crystal	symmetry	case	functional	remark	result
step from cyclo[CCH2CH2CHCHCH2CH2CH]* and O* (initial state) to cyclo[CCH2CH2CHCHCH2CHCH]* and OH* (final state) on the Rh(100) facet	-	-	rev-vdW-DF2	this method missed its lab check	E_TS − E_IS, with the reactants adsorbed separately as the initial state 1.01 eV
CH3OH on (CH3)3CN-precovered Mo(321) (3.0 (CH3)3CN/nm²)	-	1.67 nm² cell	optB88-vdW//rev-vdW-DF2	the same calculation in rev-vdW-DF2 missed its lab check on clean surfaces; the layer has a lower arrangement that the search missed; the search may have missed a lower arrangement of the layer	adsorption energy E_ads (negative = bound) -0.95 eV
pristine Cu(111)	-	one impact of a neutral 25 eV Kr atom, incident along the normal, on a line that passes 0.71 Å from Cu at the top and 1.90 Å from Cu at the top, slab at 0 K, depths below the host's highest atom, negative above it	r²SCAN molecular dynamics	one trajectory, not a mean	lattice kinetic energy of the slab at time 1.3 fs 0.00 eV; lattice kinetic energy of the slab at time 9.8 fs 0.00 eV; lattice kinetic energy of the slab at time 18.4 fs 0.00 eV; lattice kinetic energy of the slab at time 27.1 fs 0.01 eV; lattice kinetic energy of the slab at time 36.3 fs 0.88 eV; lattice kinetic energy of the slab at time 40.8 fs 4.67 eV
ZnInGaO4	R3m	point defect Br_O, ordered model, (1 Ga + 3 Zn)-coordinated O site, charge +1, no free-carrier scattering, 1e20 defects/cm³, averaged over directions	PBEsol (partly with r²SCAN force constants) + T-matrix and Boltzmann transport	the same calculation in r2SCAN missed its lab check on dopants that give free carriers; the defect's scattering is probably a little low; the real, disordered material conducts heat much less well	LTC at 300 K with the defect modelled solely by changes in interatomic force constants 19.1 W m⁻¹ K⁻¹
antiferrodistortive SrTiO3	-	Mg_Ti-H_i pair, charge 0, spin 1/2, about C1 symmetry, nucleus: Mg with 6 O at 1.96 to 2.09 Å and 1 H at 2.00 Å, part of the defect, 2.05 Å from the atom with the most spin	HSE	this charge is never the stable one; some of the distortion may be the host's own; the isotropic part lacks core polarization	smallest-magnitude principal value of the ²⁵Mg hyperfine tensor 1.56 MHz; ²⁵Mg principal hyperfine coupling constant of intermediate magnitude 2.33 MHz; largest-magnitude principal value of the ²⁵Mg hyperfine tensor 2.37 MHz
Hf–N bond-breaking step in wet etching of surface-oxidized hafnium nitride by aqueous H2O2 (HfF3-NHHf(OH)3 cluster, no O–O scission)	-	3 further explicit waters, etchant at 1 mol/L, a path on which the metal first binds the new group	ωB97M-V/C-PCM//B3LYP-D4	this method missed its lab check; includes the metal's uptake of water; the metal may hold too few waters; forms with a further bridge, which can be much lower, were left out	Gibbs free energy of association of the separated reactants into the reactant complex at 25 °C -212.5 kJ mol⁻¹; free energy of the Hf–O bond-forming transition state TS1 relative to the isolated reactants at 25 °C -188.0 kJ mol⁻¹; Gibbs energy change at 25 °C from the separated reactants to the first intermediate (bond uncleaved, metal bearing a new group other than water) -240.9 kJ mol⁻¹; free energy of the hydrogen-transfer transition state TS2 with respect to the isolated reactants at 25 °C -238.0 kJ mol⁻¹; free energy of intermediate 2, with the bond unbroken and a new non-aqua ligand on the metal centre, relative to the isolated reactants at 25 °C -262.5 kJ mol⁻¹; Gibbs free energy change from the isolated reactants to transition state 3 (hafnium–nitrogen bond scission) at 25 °C -183.6 kJ mol⁻¹
surface dissociation step CH3NH2* + * → CH2NH2* + H* on Si/Ti-terminated Ti5Si3(0001)	-	-	RPBE//rev-vdW-DF2	not checked against measurements; the program warned about an electronic state	reaction energy with each species adsorbed separately -1.28 eV
gas-phase proton-transfer ligand exchange between NiCl2 and HN(CH3)2 forming Ni(N(CH3)2)Cl + HCl	-	-	r²SCAN-D4//ωB97X-D3(BJ)	the same calculation in ωB97M-V missed its lab check on activation energies; the saddle lies below the separated products	enthalpic barrier at 298 K from infinitely separated reactants along the triplet reaction path 28.8 kJ mol⁻¹
Ti(CH3)Cl3 adsorbed on the Al-terminated Al3Ti(110) surface pre-covered by 17.1 H nm⁻²	-	1.4 nm² cell	rev-vdW-DF2	this method missed its lab check on clean surfaces; the search may have missed a lower arrangement of the layer; it binds differently on the clean surface	adsorption energy relative to that on the clean surface (positive = destabilized) 1.24 eV
gas-phase silylation NiCp(NO) + SiH4 → Ni(SiH3)(NO) + CpH	-	-	transition-state theory with Eckart tunneling on PBE0-D3(BJ)//ωB97X-D3(BJ)	not checked against measurements; spin-contaminated	base-10 logarithm of the limiting high-pressure rate constant k_∞ in cm³ molecule⁻¹ s⁻¹ at 100 °C -33.0; base-10 logarithm of the limiting high-pressure rate constant k_∞ in cm³ molecule⁻¹ s⁻¹ at 200 °C -28.4; base-10 logarithm of the limiting high-pressure rate constant k_∞ in cm³ molecule⁻¹ s⁻¹ at 300 °C -25.4; base-10 logarithm of the limiting high-pressure rate constant k_∞ in cm³ molecule⁻¹ s⁻¹ at 400 °C -23.2
interstitial O near the interface of HfSiO4 on Si(001)	-	0.8 Å into the Si from interface 2, the lower (001) face of Si against HfSiO4, bonded to 2 Si at charge 0, bonded to 1 Hf + 1 Si at charge -2	HSE	one site in one model; one charge is only metastable; includes a wider rearrangement of the stack; the defect moves or rebonds away from this site; its depth differs with its charge; this method missed its lab check	(0/-2) charge transition level above the Si VBM 1.25 eV; thermodynamic transition level (0/-2), energy below the conduction band minimum of Si -0.12 eV; E(0/-2) − E_V, with E_V of amorphous HfSiO4 4.57 eV; trap level (0/-2) below E_C of a-HfSiO4 1.32 eV; (-1/-2) charge transition level above the Si VBM -0.04 eV; thermodynamic transition level (-1/-2), energy below the conduction band minimum of Si 1.17 eV
4H-SiC (P63mc) with a substitutional Mn concentration of 1.3×10²¹/cm³ (2.78% of Si lattice sites)	-	periodic array of neutral dopants, site beside 4 C (quasi-cubic), at the undoped r2SCAN lattice, site symmetry 3m, no spin-orbit coupling	TASK on r²SCAN geometries	not checked against measurements; another form is close in energy, and other methods may prefer it	total moment μ_tot per dopant 3 μB; local magnetization on Mn 3.27 μB; moment carried by the atoms neighbouring manganese -0.42 μB
amorphous multicomponent oxide with In, Ga and Zn cations in a mole ratio of 1:4:1	-	Ga atom (bonded to 4 O; 3.01 Å from the defect) at an O vacancy (charge +2; the missing O was bonded to 1 In and 2 Ga; nearest metals Ga at 2.6 Å, In at 2.6 Å, Ga at 2.8 Å, Ga at 3.0 Å and Ga at 3.2 Å)	LAK on r²SCAN geometries	such values missed their lab check; a learned potential made the glass	gallium-71 quadrupolar coupling C_Q 25.1 MHz
amorphous indium zinc oxide with an atomic In:Zn ratio of 1:5	-	In atom (bonded to 4 O; to 5 O without the defect; 2.71 Å from the defect) at an O vacancy (charge +2; the missing O was bonded to 3 In and 1 Zn; nearest metals In at 2.3 Å, In at 2.4 Å, In at 2.7 Å, Zn at 2.8 Å and Zn at 3.2 Å)	r²SCAN	such values missed their lab check, which had only other elements; a learned potential made the glass	¹¹⁵In C_Q 211 MHz; asymmetry parameter of the nuclear quadrupole interaction 0.76
YAl3N4	Cm	point defect Pb_Al, an ordered alloy, on the 2a site with 4 N neighbours at a mean 1.96 Å	HSE	spin-orbit coupling matters here, and is left out; a charge may not be stable; the host's gap may be too narrow; this method missed its lab check	(-/2-) level relative to the valence band maximum 3.64 eV; (-/2-) level's depth below the conduction band minimum 0.09 eV; (2-/3-) level relative to the valence band maximum 3.65 eV; (2-/3-) level's depth below the conduction band minimum 0.08 eV
rearranged fluorinated (0001) surface of hexagonal La2O3, with F, after uptake of 3.3 HF per nm²	-	1.20 nm² cell	r²SCAN+rVV10	a rebuilt layer, which a real surface needn't reach	modification-induced vacuum level shift, measured against the potential deep inside the slab -0.17 eV
cubic diamond (C)	-	point defect W_C, charge +2, W relaxed off the site	GGA-PBEsol	from a small supercell, whose images affect the defect strongly	minimum principal value of the onsite force-constant tensor Φ_ii of the tungsten atom 34.8 eV/Å²; on-site IFC of W (intermediate axis) 77.2 eV/Å²; W self-force constant along the stiffest principal axis 77.2 eV/Å²
wurtzite AlN	P63mc	C on Al's site, net spin 0 μB at charge +1 and 1 μB at charge 0	r²SCAN	one vibration describes it poorly; from an extrapolated curve; such values missed their lab check	Huang–Rhys factor on the q = 0 potential energy surface, starting from the q = +1 structure 57
NbSi2	P6_222	V_Nb–B complex, B next to 4 Si, including the vacancy's formation, B taken from B2H6 with release of H2, removed Nb referred to the pure element	r²SCAN	not checked against measurements	E_sol (no ZPE) 4.43 eV; solution energy E_sol including zero-point energy 4.10 eV
wurtzite-structure AlN containing 4.17 at.% indium and 4.17 at.% yttrium relative to total cations	-	stress-free, one quasi-random Al44In2Y2N48 cell	HSE06 on r²SCAN+rVV10 geometries	this method missed its lab check	computed E_gap (counting any defect levels) 4.92 eV
4H-SiC	P63mc	Mg on Si's site next to N on C's site, 4H polytype, charge +1, spin 1, on the hexagonal site of C and the quasi-cubic site of Si, about Cs symmetry, nucleus: Si with 4 C at 1.85 to 1.88 Å, 1.85 Å from the atom with the most spin, mean of 2 alike, the higher in isotropic coupling's size of 2 such	HSE	the isotropic part lacks core polarization	weakest principal silicon-29 hyperfine coupling 13.4 MHz; ²⁹Si principal hyperfine coupling constant (intermediate in magnitude) 13.5 MHz; silicon-29 hyperfine interaction along the principal axis of strongest coupling 14.1 MHz
low quartz (SiO2)	-	Hf_Si-Na_i pair, charge 0, spin 1/2, about C1 symmetry, nucleus: Na with 6 O at 2.12 to 2.47 Å, part of the defect, 3.2 Å from the atom with the most spin	HSE	this charge is never the stable one	²³Na nuclear quadrupole coupling constant -5.47 MHz; nuclear quadrupole coupling asymmetry η 0.72; spin-up minus spin-down electron count in the atom's Voronoi cell 0.006 electrons; atomic s spin population ρ_s (PAW sphere) 0.002 electrons
interstitial H atom in the subsurface layers of the Si/Ti-terminated TiSi(210) slab	-	axes b < c < a, 1.0 H atoms/nm², most stable site 2.15 to 4.3 Å deep	r²SCAN+rVV10 on rescaled rev-vdW-DF2 geometries	the same calculation in rev-vdW-DF2 missed its lab check on pure metals	incorporation energy of H with μ_H = ½ E(H2) (gas-phase molecule, negative if exothermic) 0.08 eV; energy relative to adsorbed H 0.35 eV
substitutional O on the C site with added H near the SiO2/4H-SiC{0001} interface	-	4.2 Å into the 4H-SiC from interface 1, the Si face, (0001), of 4H-SiC against SiO2	r²SCAN	one site in one model; a metastable level in HSE06; the same calculation in HSE06 missed its lab check	defect level (+3/+2) above E_V of 4H-SiC 0.95 eV
o-Hf0.5Zr0.5O2(100) on a-SiO2	-	O atom (bonded to 1 H at 0.96 Å, 1 Si at 1.80 Å and 1 Zr at 2.25 Å; bonded to the added H; 0.8 Å into the amorphous SiO2 from the interface) at interstitial H (charge +1; 1.0 Å into the amorphous SiO2 from the interface) in a stack	r²SCAN ΔSCF on HSE06 geometries	atoms' shifts narrowly missed their lab check; one small model of the interface; the alloy is an ordered stand-in	O 1s core-level shift (CLS) referenced to the same atom in the defect-free cell 1.85 eV
AlCl3 adsorbed on the F-precovered (9.8 nm⁻²), Al/Ir-terminated IrAl(110) surface	-	1.02 nm² cell	rev-vdW-DF2	the surface itself rearranges; the layer rearranges into a lower form than its reference; an adsorbed state may be short-lived; it may split as it lands; the layer has a lower arrangement that the search missed; the search may have missed a lower arrangement of the layer; may include a further rebuilding of the surface	net atoms-in-molecules (AIM) charge of the adsorbate 0.42 e; change in work function due to adsorption -0.05 eV; highest harmonic vibrational frequency of the adsorbate 564 cm-1
amorphous HfO2 with 6.7 OH per nm²	-	band of the symmetric Hf-O stretch of OH bonded to two Hf (2 modes per cell) at the reacting site after the step O-H* + HfCl4 → O-HfCl3* + HCl, 1.2 nm² cell	rev-vdW-DF2	one small patch, and a learned potential made the glass; the product may have lower forms	bond length averaged over the stretching bonds 2.142 Å
reaction Al(Me-amd)I2* → Al(Me-amd)I* + I* on Al/Cu-terminated θ-CuAl2(101)	-	Me-amd: N,N'-dimethylacetamidinate	optB88-vdW//rev-vdW-DF2	the same calculation in rev-vdW-DF2 missed its lab check; the saddle has no imaginary mode on a rigid slab	intrinsic activation energy of the surface step, from the adsorbed reactant 0.08 eV; energy of the activated complex relative to the reactant in the gas phase -1.75 eV
amorphous multicomponent oxide with In, Ga and Zn cations in a mole ratio of 2:3:1	-	O atom (bonded to 1 In and 2 Ga; 3.80 Å from the defect) at an O vacancy (charge +2; the missing O was bonded to 1 In, 1 Ga and 1 Zn; nearest metals Zn at 1.7 Å, Ga at 1.9 Å, In at 2.3 Å, Ga at 3.5 Å and Ga at 3.8 Å)	r²SCAN	not checked against measurements; a learned potential made the glass; without the cell's charged background, about 0.2 eV higher per unit of positive charge; with the core hole its sign may differ	ΔE_B(O 1s, initial state) with respect to the pristine-film O average 0.21 eV; O 1s binding energy shift in the initial-state approximation, relative to the same atom without the defect -0.04 eV
polar Pca2₁ phase of HfO2 with 12.5 cat.% Sc and compensating vacancies on 3.12% of O sites	-	clamped to the polar phase's (111) plane at 0% biaxial strain, in its own lowest orientation, one quasi-random Hf28Sc4O62 cell	GGA-PBEsol	not checked against measurements	computed E_gap (counting any defect levels) 3.81 eV
Mo(110)/wz-Al0.75Y0.25N(0001)/Mo(110) heterostructure under short-circuit conditions	-	8 cation planes thick, ordered alloy with zigzag chains of the rarer cation, bcc Mo strained to fit the film, single domain, at the interface that the polarization points away from	r²SCAN+rVV10	not checked against measurements; the electrode is strained by up to 5.1%; an interface reacted	vertical distance between the outermost film cations and the electrode's surface plane 2.62 Å; rumpling of the electrode's first atomic plane 0.52 Å; area-normalized Bader charge of the adjacent half-electrode 3.44 e/nm²; mean QTAIM charge of the outermost N atoms in the film -2.04 e; max. height of film N above the film's terminating cation layer 0.86 Å
surface reaction HCOOH_ads → HCO_ads + OH_ads on Ru(0001) with a F precoverage of 11.8 × 10¹⁴ atoms/cm²	-	1.02 nm² cell	optB88-vdW//rev-vdW-DF2	not checked against measurements	reaction energy with each species adsorbed separately 1.69 eV